| formula | space group | case | functional | result |
|---|---|---|---|---|
| In1 N1 Ti3 | Pm-3m | - | r²SCAN | α<sub>sol</sub> (flat surface) 48 %; daylight transmittance at a film thickness of 10 nm 19 %; Q<sub>LSP</sub> (−ε′/ε″) at 633 nm 0.00; reflectance (633 nm) 47 %; mean imaginary relative permittivity ε″ due to interband transitions in the 800–2500 nm range 31.7; ⟨σ<sub>abs</sub>⟩/V over the 700–1350 nm band for a small sphere in H₂O 5.7 μm² per μm³ |
| Be2 Mn1 | P6<sub>3</sub>/mmc | - | r²SCAN | α<sub>sol</sub> (flat surface) 43 %; daylight transmittance at a film thickness of 10 nm 24 %; Q<sub>LSP</sub> (−ε′/ε″) at 633 nm 0.00; reflectance (633 nm) 54 %; mean imaginary relative permittivity ε″ due to interband transitions in the 800–2500 nm range 43.9; ⟨σ<sub>abs</sub>⟩/V over the 700–1350 nm band for a small sphere in H₂O 4.5 μm² per μm³ |
| Sb4SiSe4 | P-3m1 | - | r2SCAN+D4 | α<sub>sol</sub> (flat surface) 43 %; Q<sub>LSP</sub> (−ε′/ε″) at 633 nm 0.00; reflectance (633 nm) 59 %; polarised reflectance contrast ΔR at 633 nm 2 points |
| Co2 Ga1 Hf1 | Fm-3m | - | r²SCAN | α<sub>sol</sub> (flat surface) 51 %; daylight transmittance at a film thickness of 10 nm 25 %; Q<sub>LSP</sub> (−ε′/ε″) at 532 nm 0.00; reflectance (532 nm) 44 % |
| Cu1 In1 Ti1 | P6<sub>3</sub>/mmc | - | r²SCAN | α<sub>sol</sub> (flat surface) 48 %; daylight transmittance at a film thickness of 10 nm 28 %; Q<sub>LSP</sub> (−ε′/ε″) at 633 nm 0.00; reflectance (633 nm) 51 %; mean imaginary relative permittivity ε″ due to interband transitions in the 800–2500 nm range 26.5; ⟨σ<sub>abs</sub>⟩/V over the 700–1350 nm band for a small sphere in H₂O 5.2 μm² per μm³ |
| Ti2Mn3Ge | P63/mmc | - | r²SCAN | α<sub>sol</sub> (flat surface) 42 %; daylight transmittance at a film thickness of 10 nm 21 %; Q<sub>LSP</sub> (−ε′/ε″) at 633 nm 0.01; reflectance (633 nm) 57 %; mean imaginary relative permittivity ε″ due to interband transitions in the 800–2500 nm range 43.0; ⟨σ<sub>abs</sub>⟩/V over the 700–1350 nm band for a small sphere in H₂O 4.0 μm² per μm³ |
| Nb3 S6 Ti1 | P6<sub>3</sub>22 | wavelength: 920, thickness: 10 | r²SCAN | α<sub>sol</sub> (flat surface) 60 %; daylight transmittance at a film thickness of 10 nm 31 %; width of the photon-energy range with indefinite permittivity 0.00 eV; polarised reflectance contrast ΔR at 920 nm 7 points; ⟨σ<sub>abs</sub>⟩/V over the 400–700 nm band for a small sphere in H₂O 10.7 μm² per μm³; ⟨σ<sub>abs</sub>⟩/V over the 700–1350 nm band for a small sphere in H₂O 2.28 μm² per μm³ |
| NdCo2Ge2 | I4/mmm | - | r2SCAN+rVV10 | α<sub>sol</sub> (flat surface) 50 %; daylight transmittance at a film thickness of 10 nm 33 %; Q<sub>LSP</sub> (−ε′/ε″) at 633 nm 0.00; reflectance (633 nm) 44 % |
| δ-tantalum nitride | - | - | r²SCAN | α<sub>sol</sub> (flat surface) 7 %; daylight transmittance at a film thickness of 10 nm 27 %; Q<sub>LSP</sub> (−ε′/ε″) at 532 nm 3.51; reflectance (532 nm) 89 %; polarised reflectance contrast ΔR at 532 nm 0 points |
| Co1 Cu1 Sc2 Sn2 | Pmc2<sub>1</sub> | wavelength: 633, thickness: 10 | r2SCAN+rVV10 | α<sub>sol</sub> (flat surface) 49 %; daylight transmittance at a film thickness of 10 nm 26 %; width of the photon-energy range with indefinite permittivity 0.00 eV; polarised reflectance contrast ΔR at 633 nm 7 points; redness minus yellowness (a* − b*) -3.7 |
| C1 Cr4 Ga2 N1 | P-3m1 | - | r²SCAN | α<sub>sol</sub> (flat surface) 48 %; daylight transmittance at a film thickness of 200 nm 0.00 %; Q<sub>LSP</sub> (−ε′/ε″) at 555 nm 0.00; reflectance (555 nm) 49 % |